Calculated properties

an adatom of Ni on free-standing monolayer 1T-ZrS2
functional: dielectric-dependent range-separated hybrid r2SCAN
remark: depends on the cell's size; such values missed their lab check
transition level above valence band (0/-1): 2.51 eV
transition level below conduction band (0/-1): 0.35 eV
transition level relative to the vacuum level (0/-1): -5.00 eV
transition level above valence band (-1/-2): 2.90 eV
transition level below conduction band (-1/-2): -0.04 eV
transition level relative to the vacuum level (-1/-2): -4.61 eV

GaN, complex formed by B on the Ga site and a Ga-site vacancy, total magnetic moment 1 μB for q = +2 and 0 μB for q = +1, metastable configuration at q = +1
functional: DFT (r2SCAN)
remark: the same atoms are lower as another defect; the spin is unsure; may be a broken-symmetry spin state; one charge would lose its carrier to a band; this method missed its lab check
transition level above valence band (+2/+1): 0.00 eV
transition level below conduction band (+2/+1): 2.37 eV

diamond-cubic Ge [Fd-3m], Mg on Ge's site, in its lowest form at each charge
functional: DFT (r2SCAN)
transition level above valence band (-1/-2): 0.09 eV
pressure coefficient of the transition level's height above the valence band (-1/-2): 6 meV/GPa
pressure coefficient of the transition level's depth below the conduction band (-1/-2): 40 meV/GPa
measured: Ge (Fd-3m): defect level above the valence band = 35.85 meV (for Mg, neutral double acceptor, optical absorption and/or photoconductivity)

nitrogen substituting for oxygen in amorphous InGaZnO<sub>4</sub> with a low density of 5.24 g/cm³, 3-fold O site, pre-defect distances 1.81/1.86 Å to Ga and 2.00 Å to Zn
functional: hybrid DFT (HSE06)
remark: a learned potential made the glass; not checked against measurements, and a related check on crystals missed; one site in one model; includes a lasting rearrangement of the glass
transition level above valence band (+1/-1): 1.74 eV

4H-SiC, Al at an interstitial site
functional: r2SCAN with HSE06 band edges
remark: a lower state may be missing; an unsure finite-size correction; the host's gap may be too narrow
transition level above valence band (+3/+1): 2.37 eV
transition level below conduction band (+3/+1): 0.77 eV

CuAu-ordered Ga<sub>0.5</sub>Al<sub>0.5</sub>As [P-4m2, #115], P on the Ga site, ordered alloy
functional: G0W0@r2SCAN + r2SCAN relaxation energies
remark: not converged with the cell's size; not checked against measurements
transition level above valence band (+2/+1): 0.79 eV
transition level above valence band (+1/0): 1.12 eV
transition level above valence band (0/-1): 1.79 eV

Si adatom on free-standing monolayer 2H-MoSe<sub>2</sub>
functional: r2SCAN+rVV10
remark: the carrier is lower when delocalised; the same atoms are lower as another defect; such values missed their lab check
transition level above valence band (0/-1): 1.94 eV
transition level below conduction band (0/-1): -0.37 eV
transition level relative to the vacuum level (0/-1): -3.64 eV

α-Al2O3 [R-3c], interstitial Mo
functional: DD-RSH-CAM
remark: a lower state may be missing; less sure for a partly filled d or f shell; the host's gap may be too wide; the guest may have taken a host atom's site; this method missed its lab check
transition level above valence band (+5/+4): 1.88 eV
transition level below conduction band (+5/+4): 8.10 eV
transition level above valence band (+4/+3): 3.26 eV
transition level below conduction band (+4/+3): 6.72 eV
transition level above valence band (+3/+2): 6.05 eV
transition level below conduction band (+3/+2): 3.93 eV

monoclinic ZrO<sub>2</sub>, Si on the Zr site
functional: r2SCAN with HSE06 band edges
remark: the host's gap may be too narrow; the carriers probably lie mostly on the host's atoms
transition level above valence band (0/-1): 4.62 eV
transition level below conduction band (0/-1): 0.58 eV

α-quartz SiO<sub>2</sub> [P3<sub>2</sub>21, #154], complex formed by P on the Si site and an O-site vacancy, total magnetic moment 0 μB for q = +1 and 1 μB for q = 0, metastable configuration at q = 0
functional: hybrid DFT (HSE06)
transition level above valence band (+1/0): 5.57 eV
transition level below conduction band (+1/0): 2.25 eV

Si, Ti substitutional, μ<sub>tot</sub>(q = 0) = 0 μB, μ<sub>tot</sub>(q = -1) = 1 μB
functional: HISS
remark: this method missed its lab check
transition level above valence band (0/-1): 0.98 eV
transition level below conduction band (0/-1): 0.44 eV
measured: Si (Fd-3m): defect level above the valence band = 0.26 eV (for Ti, acceptor), defect level below the conduction band = 0.09 eV (single crystal, for Ti, acceptor, -/0, DLTS)

amorphous Si<sub>3</sub>N<sub>4</sub> with one added Be atom, ensemble mean over amorphous models, lowest-energy site in each
functional: r2SCAN+rVV10 on r2SCAN geometries
remark: not checked against measurements; a learned potential made the glass; the guest binds to a flaw of the glass in some cells
transition level above valence band (+2/0): 1.54 eV

interstitial Pb atom in fluorinated silicate glass (SiOF) containing 7% F, ensemble mean over amorphous models, lowest-energy site in each
functional: DD-PBE0 on r2SCAN geometries
remark: not checked against measurements; the glass is a bond-switching model
transition level above valence band (+2/+1): 5.15 eV
transition level above valence band (+1/0): 7.11 eV

hexagonal La<sub>2</sub>O<sub>3</sub>, Cu on the La site, energetically preferred configuration in each charge state
functional: DFT (r2SCAN)
remark: not checked against measurements
transition level above valence band (-1/-2): 1.85 eV
pressure coefficient of the transition level's height above the valence band (-1/-2): 62 meV/GPa
pressure coefficient of the transition level's depth below the conduction band (-1/-2): -60 meV/GPa

additional ruthenium atom in an amorphous SiBCN matrix containing 8% hydrogen, ensemble mean over amorphous models, lowest-energy site in each
functional: PBEsol on r2SCAN geometries
remark: not checked against measurements; the glass is a bond-switching model; the guest binds to a flaw of the glass in some cells; charge or spin leaves the guest in some cells; inside a band
transition level above valence band (+4/+3): -1.21 eV
transition level above valence band (+3/+2): -0.14 eV

3R-InSe, Ti at an interstitial site
functional: r2SCAN+rVV10 with HSE06 band edges
remark: a lower state may be missing; less sure for a partly filled d or f shell
transition level above valence band (+2/+1): 1.08 eV
transition level below conduction band (+2/+1): 0.07 eV